First-principles data

Within r2SCAN meta-GGA, Cu5ZnGa2 [I4/mmm] is found to have an abs(C_Q) for Ga of 5.83 MHz and a highest-frequency Ga NQR line of 3.25 MHz.
Within r2SCAN+rVV10, orthorhombic (NH4)2H2P2O6 [Pccn] is found to have an EFG V_zz (N) of 1.16 ×10²¹ V/m², a N quadrupolar asymmetry parameter η_Q of 0.61, an abs(C_Q) for N of 0.573 MHz, a highest-frequency N NQR line of 0.518 MHz, an EFG V_zz (P) of 2.91 ×10²¹ V/m² and a P quadrupolar asymmetry parameter η_Q of 0.07.
monoclinic Cu3Ga7Se12 [Cm] was studied in HSE06 hybrid DFT, where its calculated energy gap equals 0.46 eV.
Within r2SCAN+rVV10, Cs4Hg2ZnBi2 [C2/m] is found to have an EFG V_zz (Cs) of 5.16 ×10²¹ V/m², a Cs quadrupolar asymmetry parameter η_Q of 0.53, an abs(C_Q) for Cs of 0.428 MHz, a highest-frequency Cs NQR line of 0.089 MHz, an EFG V_zz (Zn) of -14.7 ×10²¹ V/m² and a Zn quadrupolar asymmetry parameter η_Q of 0.06.